DFT results

With DFT (r2SCAN), we obtain for VCrMnAl (space group F-43m) a distance between the nearest chromium and aluminum atoms of 2.57 Å, a distance between the nearest manganese and aluminum atoms of 2.57 Å and a distance between the nearest vanadium and chromium atoms of 2.57 Å.
Calculations on MgNi<sub>2</sub>Al<sub>2</sub> (space group P4/mbm) with DFT (r2SCAN) yield a distance between the nearest nickel and aluminum atoms of 2.47 Å and a distance between the nearest magnesium and nickel atoms of 2.66 Å.
With r2SCAN+rVV10, we obtain for CsRbAgP (space group Ama2) a distance between the nearest silver and phosphorus atoms of 2.44 Å, a distance between the nearest rubidium and phosphorus atoms of 3.54 Å and a distance between the nearest cesium and rubidium atoms of 3.60 Å.
With DFT (r2SCAN), we obtain for MgInF<sub>6</sub> (space group Fm-3m) a distance between the nearest magnesium and fluorine atoms of 1.96 Å and a distance between the nearest indium and fluorine atoms of 2.07 Å.
Calculations on Sr6InGa (space group I4/mmm) with DFT (r2SCAN) yield a distance between the nearest strontium and gallium atoms of 3.45 Å, a distance between the nearest strontium and indium atoms of 3.45 Å and a shortest Sr–Sr distance of 3.79 Å.
With r2SCAN+rVV10, we obtain for CsPbBrCl<sub>2</sub> (space group P4/mbm) a distance between the nearest lead and chlorine atoms of 2.84 Å, a distance between the nearest lead and bromine atoms of 2.99 Å and a distance between the nearest cesium and chlorine atoms of 3.57 Å.
Calculations on ScRuCuZn (space group Pmmm) with DFT (r2SCAN) yield a distance between the nearest copper and zinc atoms of 2.64 Å and a distance between the nearest scandium and ruthenium atoms of 2.64 Å.
With r2SCAN+rVV10, we obtain for SnSeS (space group Pmn2<sub>1</sub>) a distance between the nearest tin and sulfur atoms of 2.59 Å and a distance between the nearest tin and selenium atoms of 2.69 Å.
With r2SCAN+rVV10, we obtain for BaMg<sub>2</sub>Bi<sub>2</sub> (space group I4/mmm) a distance between the nearest magnesium and bismuth atoms of 2.95 Å and a distance between the nearest barium and bismuth atoms of 3.79 Å.
With DFT (r2SCAN), we obtain for Fe4Co3 (space group I4/mmm) a distance between the nearest iron and cobalt atoms of 2.45 Å.
Calculations on Ca<sub>8</sub>IrGa<sub>2</sub> (space group C2/m) with DFT (r2SCAN) yield a distance between the nearest calcium and iridium atoms of 2.95 Å and a distance between the nearest calcium and gallium atoms of 3.06 Å.
Calculations on Ru2TaIn (space group P4/mmm) with DFT (r2SCAN) yield a distance between the nearest ruthenium and indium atoms of 2.74 Å and a distance between the nearest ruthenium and tantalum atoms of 2.74 Å.